Simulation summary

1. AlInTeO₆ (space group P312, #149), (0001) facet: band alignment in G0W0 (on r2SCAN's bands) (remark: about 0.7 eV less on a face of like energy) G0W0 ionization potential 9.63 eV, EA (G0W0, most stable surface) 4.96 eV
2. Al₄P₆S₁₈ (space group C2, #5), (001) facet: band alignment in G0W0 (on r2SCAN's bands) G0W0 ionization potential 7.47 eV, EA (G0W0, most stable surface) 3.65 eV
3. Hg₂SO₄F₂ (space group C2/c, #15), (20-1) facet: band alignment in G0W0 (on r2SCAN's bands) G0W0 ionization potential 9.17 eV, G0W0 electron affinity 5.89 eV
4. Ta₂O₅ (space group C2, #5), (100) facet: band alignment in G0W0 (on r2SCAN's bands) (remark: the crystal distorts in a learned potential) G0W0 ionization potential 10.74 eV, EA (G0W0, most stable surface) 6.83 eV; vs measured: Ta2O5 (phase not stated): electron affinity 3.2 eV
5. BiNa₂KO₄ (space group C2/m, #12), (110) facet: band alignment in G0W0 (on r2SCAN's bands) G0W0 ionization potential 5.71 eV, G0W0 electron affinity 2.61 eV, G₀W₀ band-edge margin for HER at pH 7 1.41 eV, G0W0 driving force for oxygen evolution at pH 7 0.46 eV, lesser of the water reduction and oxidation margins at pH 7 from G_0W_0 band edges of the most stable face 0.46 eV
6. ZnCs₆Sb₂Te (space group R-3m, #166), (0001) facet: band alignment in G0W0 (on r2SCAN's bands) G0W0 ionization potential 3.22 eV, EA (G0W0, most stable surface) 1.08 eV
7. InCd₂LiS₄ (space group P2/m, #10), (001) facet: G₀W₀@r2SCAN, with the vacuum from r2SCAN G0W0 ionization potential 7.63 eV, G0W0 electron affinity 5.16 eV
8. GaNdSrO₄ (space group Cmcm, #63), (010) facet, against: CdTe: band alignment in G0W0 (on r2SCAN's bands) (remark: about 1.7 eV more on a face of like energy; the crystal distorts in a learned potential; 4f levels left out) G0W0 ionization potential 6.11 eV, G0W0 electron affinity 0.54 eV, E_v(CdTe) − E_v (G0W0, lowest-energy facet) -0.18 eV, G0W0 limiting barrier height from CdTe -0.18 eV